DFT results

BC adsorbate on Ru(10-15)
functional: optB88-vdW//rev-vdW-DF2
remark: the same calculation in rev-vdW-DF2 missed its lab check
energy of formation from BH3(g), CH4(g) and H2(g): -0.47 eV

Ir(211) with adsorbed cyclo-CH2CH2CH2CH2CH2CH
functional: optB88-vdW//rev-vdW-DF2
remark: the same calculation in rev-vdW-DF2 missed its lab check
reaction energy of formation from gaseous CH4 and gaseous H2: 3.11 eV

N_O defect in a-In-Zn-O (In/Zn = 1/5), mean over sites, Fermi level at the conduction band minimum, against ½N2 and ½O2
functional: DD-PBE0
remark: a learned potential made the glass; not checked against measurements, and a related check on crystals missed
E^f (q = +1): 5.58 eV
E^f (q = -1): 3.76 eV

fluorine-on-oxygen substitutional defect in InGaZnO4 (amorphous, low density, 5.53 g/cm³), at an O site originally bonded to Zn at 1.84 Å, Zn at 1.87 Å, In at 2.11 Å, Fermi level at the conduction band minimum, against ½F2 and ½O2
functional: HSE06
remark: a learned potential made the glass; not checked against measurements; one site in one model; may include the glass's own relaxation; the ion has left its site, so it's more like an interstitial near a neutral vacancy
E^f (q = -1): -0.04 eV

surface-bound OSiO on silicon-terminated C54-TiSi2(111)
functional: optB88-vdW//rev-vdW-DF2
remark: the same calculation in rev-vdW-DF2 missed its lab check
energy of formation from H2O(g), SiH4(g) and H2(g): -2.38 eV

Mo((CH3)3CN)(N(CH3)2) adsorbed on Mo(321)
functional: r2SCAN+rVV10//rev-vdW-DF2
remark: the same calculation in rev-vdW-DF2 missed its lab check; a ligand is bound by another atom than usual
formation energy w.r.t. Mo(s) + CH4(g) + NH3(g) + H2(g): 1.90 eV

interstitial F in amorphous In-Ga-Zn oxide (In:Ga:Zn = 1:1:2), at a site where it rests at charge -1 as a fluoride ion, with F bonded to Zn at 2.27 Å, In at 2.29 Å, In at 2.31 Å, Fermi level at the conduction band minimum, against ½F2
functional: DD-PBE0
remark: a learned potential made the glass; not checked against measurements; one site in one model
E^f (q = -1): -3.62 eV

Mo(H2O)(NH) adsorbed on Mo/N-terminated β-Mo2N(001)
functional: rev-vdW-DF2
remark: this method missed its lab check
formation energy w.r.t. Mo(s) + NH3(g) + H2O(g) + H2(g): -0.04 eV